Formula	Case	Functional	Distance from the Gd atom to its nearest neighbour, O (charge +1) [Å]	Displacement of the Gd atom from the lattice site (charge +1) [Å]	Distance from the Gd atom to its nearest neighbour, O (charge 0) [Å]	Displacement of the Gd atom from the lattice site (charge 0) [Å]
rhombohedral LaAlO3	Gd substituting for Al (GdAl)	HSE	2.13	0.08	2.14	0.00